diffusion of Si in bulk bcc Mo by RPBE (remark: the same calculation in r2SCAN missed its lab check) → migration barrier of the pair of substitutional Si and a vacancy on Mo sites 1.19 eV